Calculated properties

## double perovskite Ba2FeWO6 (No. 225), bismuth incorporated on the iron sublattice, 1 in 4
r2SCAN results
remark: doubtful: the run may have ended in a false, metastable or unconverged electronic or spin state
DOS near EF (about ±0.4 eV): 0.147 states/eV per atom
spin polarisation of the electronic states near the Fermi level: -98.17 %

## Ti2Pt3Zn (100) (No. 12), 12.3 Å film
HSE12 results
DOS near EF (about ±0.2 eV): 0.237 states/eV per atom
spin polarisation of the electronic states near the Fermi level: -15.64 %
highest spin moment of any atom: 0.873 μ_B

## YB6 (Pm-3m), Sn substituting for Y, 1 in 8
r2SCAN+SOC results
energy of substitution: 5.04 eV

## MgIrRhAl (F-43m), (110) surface, 6.4 Å film
r2SCAN results
γ_surf: 2.15 J m-2